Task: estimate the r2SCAN+rVV10 result for an O atom (in O3; bonded to 2 O) of reacted O3 (turned into ClO3 (with Cl from the slab, on Si)) on Cl-terminated α-cristobalite SiO$_{2}$(101) (4.9 Cl/nm²) (adsorbate coverage of 0.61 per nm²) (remark: other products may be lower).
Answer: shortest bond length O-O 1.29 Å, longest bond length O-O 1.53 Å and height above the adsorbate-free surface's top heavy atom 0.1 Å